Compound & Space group & Functional & Theoretical Eg [eV] \\
\hline
Fe2BO4 & Pnma & DFT (r2SCAN) & 0.0 \\